tetragonal AuInSiTe4 (No. 82), temperature: 900, bands: hse06, doping: 19
functional: Boltzmann transport at a constant relaxation time (r2SCAN's bands fitted to HSE06's, with spin-orbit coupling)
Seebeck coefficient with 10¹⁹ holes per cm³ at 900 K from the bands alone: 436 μV/K
conductivity mass with 10¹⁹ holes per cm³ at 900 K: 0.62 mₑ
complexity factor with 10¹⁹ holes per cm³ at 900 K: 2.0
peak power factor with holes at 900 K for 10 fs: 38.0 μW/(cm K²)
peak power factor with holes at 900 K for 10 fs along the best axis: 39.5 μW/(cm K²)
ratio of the best axis's peak power factor with holes at 900 K to the worst axis's at that doping: 1.1

CuAu3Ga2Al2Te8 (P-4), temperature: 900, bands: hse06, doping: 19
functional: Boltzmann transport at a constant relaxation time (r2SCAN's bands fitted to HSE06's, with spin-orbit coupling)
Seebeck coefficient with 10¹⁹ holes per cm³ at 900 K from the bands alone: 396 μV/K
conductivity mass with 10¹⁹ holes per cm³ at 900 K: 0.56 mₑ
complexity factor with 10¹⁹ holes per cm³ at 900 K: 1.5
peak power factor with holes at 900 K for 10 fs: 24.7 μW/(cm K²)
peak power factor with holes at 900 K for 10 fs along the best axis: 28.3 μW/(cm K²)
ratio of the best axis's peak power factor with holes at 900 K to the worst axis's at that doping: 1.7